Simulation summary

r2SCAN+D3(BJ) run on BaH5O3Br (P4/nmm), N substituting for O (1-fold site), 1 in 12 finished: substitution energy = 4.77 eV
DFT-PBEsol run on NiMnN₂ (I4̄2d, No. 122), Cu substitutional on Ni (CuNi), 1/8 substitution finished: substitution energy = 0.69 eV
BLYP run on Cu3Au-type Ir₃V, W substitutional on Ir (W_{Ir}), 1/24 substitution (remark: doubtful: it includes the strain energy of another functional's geometry) finished: substitution energy = 0.47 eV
DFT-HSE06 run on CuAu₁₄Mg (P4/mmm, No. 123), Zn substitutional on Au (ZnAu) (site 4 of 5), 1/28 substitution finished: substitution energy = -0.33 eV
DFT-r2SCAN run on L12 Co₃Ta, Ru substitutional on Ta (RuTa), 1/8 substitution finished: substitution energy = 2.31 eV
DFT-HSE06 run on Hf7ZrN8 (P-1), S substituting for N (site 3 of 4), 1 in 16 (remark: doubtful: it includes the strain energy of another functional's geometry) finished: substitution energy = 2.67 eV
DFT-r2SCAN run on Zn₃BPO₇ (Cm, No. 8), Se substitutional on O (SeO) (site 1 of 9), 1/28 substitution finished: substitution energy = 3.88 eV
r2SCAN+rVV10 run on Mo₂WTaN₄ (P3̄m1, No. 164), Mn substitutional on Mo (MnMo), 1/8 substitution finished: substitution energy = 0.04 eV
r2SCAN+D3(BJ)-ATM+SOC run on Ga₃Y₇N₂ (P2/m, No. 10), Cd substitutional on Ga (CdGa) (16-fold site), 1/6 substitution (remark: doubtful: it includes the strain energy of another functional's geometry) finished: substitution energy = 0.54 eV
DFT-PBEsol run on TaKO₃ (Pm3̄m, No. 221), Zr substitutional on Ta (ZrTa), 1/8 substitution finished: substitution energy = 1.14 eV
vdW-DF3-opt2 run on fluorite-type CoSi₂, Rh substitutional on Si (RhSi), 1/16 substitution finished: substitution energy = 0.68 eV
BLYP run on Ge₅Si (P31m, No. 157), C substitutional on Si (CSi), 1/6 substitution (remark: doubtful: it includes the strain energy of another functional's geometry) finished: substitution energy = 1.83 eV
DFT-HSE06 run on TiTaMo2 (P4/mmm), Zr substituting for Ta, 1 in 8 finished: substitution energy = 0.93 eV
DFT-r2SCAN run on Ba2MgPtO6 (Fm-3m), Zn substituting for Mg, 1 in 4 finished: substitution energy = 3.09 eV
WC run on W₂Ba₃O₉ (R3̄c, No. 167), Na substitutional on Ba (NaBa), 1/6 substitution (remark: doubtful: it includes the strain energy of another functional's geometry) finished: substitution energy = 5.57 eV
PBEsol+D3(BJ) run on cubic perovskite SnBaO₃, Lu substitutional on Sn (LuSn), 1/8 substitution (remark: doubtful: it includes the strain energy of another functional's geometry) finished: substitution energy = -2.71 eV
DFT-HSE06 run on HgCdSSe (Cm, No. 8), As substitutional on S (AsS) (site 1 of 4), 1/8 substitution (remark: doubtful: it includes the strain energy of another functional's geometry) finished: substitution energy = 1.93 eV
DFT-HSE06 run on Al₂In₂P₃As (Fmm2, No. 42), Te substitutional on As (TeAs), 1/4 substitution finished: substitution energy = 1.39 eV
DFT-HSE06 run on Ge3N4 (P31c), Nb substituting for Ge (site 2 of 2), 1 in 12 (remark: doubtful: it includes the strain energy of another functional's geometry) finished: substitution energy = -0.18 eV
DFT (LDA) run on SrTaIr2Al (I-4m2), Zn substituting for Al, 1 in 5 (remark: doubtful: it includes the strain energy of another functional's geometry) finished: substitution energy = 1.10 eV
DFT-PBEsol run on BiTa₃K₄O₁₂ (Im3̄m, No. 229), Ti substitutional on Ta (TiTa), 1/6 substitution finished: substitution energy = 2.26 eV
PET-OMAD-S (machine-learned potential) run on D022 Al₃Ta, Re substitutional on Ta (ReTa), 1/9 substitution finished: substitution energy = 0.79 eV
DFT-r2SCAN run on Ga₅Mn (I4/mcm, No. 140), Zn substitutional on Ga (ZnGa) (9-fold site), 1/20 substitution finished: substitution energy = 0.19 eV
DFT-HSE06 run on Sn₂MoHfSe₈, Bi substitutional on Sn (BiSn) in a sheet, 1/6 substitution (remark: doubtful: a reported test of magnetic order or of stability may not show what is said of it) finished: substitution energy = -0.26 eV
DFT-HSE06 run on K3Ag2F7 (Ccce), Au substituting for Ag, 1 in 4 (remark: doubtful: it includes the strain energy of another functional's geometry) finished: substitution energy = 0.07 eV
optB88-vdW run on Ga₅InP₂As₄ (Pmm2, No. 25), Cd substitutional on Ga (CdGa) (site 1 of 5), 1/10 substitution (remark: doubtful: it includes the strain energy of another functional's geometry) finished: substitution energy = 1.17 eV
MACE-MPA-0 (machine-learned potential) run on Si₈CGe₇ (Pm, No. 6), Al substitutional on Si (AlSi) (site 3 of 8), 1/16 substitution finished: substitution energy = 0.28 eV
DFT-r2SCAN run on SrSi₆ (Cmcm, No. 63), Ni substitutional on Si (NiSi) (site 2 of 3), 1/36 substitution finished: substitution energy = -1.50 eV
DFT-PBEsol run on BaCrS2 (P4/nmm), Al substituting for Cr, 1 in 8 finished: substitution energy = -0.82 eV
DFT-HSE06 run on AuNi₄Hf (F4̄3m, No. 216), Pd substitutional on Ni (PdNi), 1/16 substitution finished: substitution energy = -0.17 eV
DFT-PBEsol run on L10 IrNb, Bi substitutional on Nb (BiNb), 1/16 substitution finished: substitution energy = 2.12 eV
r2SCAN+rVV10 run on Ca3V2O8 (C2/m), Fe substituting for Ca (site 1 of 2), 1 in 12 (remark: doubtful: it includes the strain energy of another functional's geometry) finished: substitution energy = 5.59 eV